Computed values

r2SCAN+D3(BJ) predicts that C16H24F4CuN2 (No. 5) has a net magnetization of 0.02 μB/atom. r2SCAN predicts that Ti3Mo4 (No. 139) has a volume per atom of 15.8 Å^3/atom.